Simulation summary

| Crystal | Symmetry | System | Method | Remark | Result |
|---|---|---|---|---|---|
| B2 CoAl | Pm-3m | -2% uniaxial strain along [001] | SevenNet-l3i5 (machine-learned potential) | - | energy relative to the unstrained cell 2.327 meV/atom; uniaxial stress, positive in tension -3.253 GPa |
| zinc-blende ZnSe | F-43m | -1.6% biaxial strain in the (001) plane | SevenNet-0 (machine-learned potential) | - | energy relative to the unstrained cell 2.322 meV/atom; mean in-plane stress, positive in tension -0.993 GPa |
| BN | Fmm2 | -3% biaxial strain in the (010) plane | GFN1-xTB (tight binding) | - | energy relative to the unstrained cell 61.31 meV/atom; mean in-plane stress, positive in tension -37.90 GPa |
| zinc-blende GaSb | F-43m | +1.5% uniaxial strain along [111] | r²SCAN | - | energy relative to the unstrained cell 1.835 meV/atom; uniaxial stress, positive in tension 1.461 GPa |
| ScAlN$_{2}$ | P4/mmm | +2.4% uniaxial strain along [110] | PET-MAD-S 1.6 (machine-learned potential) | - | energy relative to the unstrained cell 5.848 meV/atom; uniaxial stress, positive in tension 7.474 GPa |
| white tin (Sn) | - | +2.4% biaxial strain in the (001) plane | GGA-PBEsol | doubtful | energy relative to the unstrained cell 6.902 meV/atom |
| Zn$_{2}$SSe | P-4m2 | +4.5% biaxial strain in the (001) plane | LDA | - | energy relative to the unstrained cell 21.69 meV/atom; mean in-plane stress, positive in tension 3.685 GPa |
| rock-salt TiN | Fm-3m | +0.8% uniaxial strain along [111] | MEAM (force field) | - | energy relative to the unstrained cell 0.872 meV/atom; uniaxial stress, positive in tension 3.662 GPa |